First-principles data

formula & space group & case & method & remark & isotropic ¹³C hyperfine coupling a [MHz] & axial ¹³C hyperfine coupling b (A∥ = a + 2b) [MHz] & net spin on the atom (in its Voronoi cell) [electrons] \\
\hline
4H-SiC & P63mc & vacancy of C next to a vacancy of Si, 4H polytype, charge 0, spin 1, on the hexagonal site of Si and the quasi-cubic site of C, about Cs symmetry, nucleus: C with 4 Si at 1.88 to 1.90 Å, 2.98 Å from the atom with the most spin & DD-PBE0 on HSE06 geometries & the ground state is unsure & 7.64 & 1.60 & 0.030 \\